Computed values

Within DFT (r2SCAN), Y2ZrO5 (Cmcm) is found to have a static relative permittivity of 12.2.
the Ba3(BO3)P (0001) surface (P63/mmc) was studied in r2SCAN+rVV10 (remark: may be polar), where its E_surf equals 0.79 J m-2.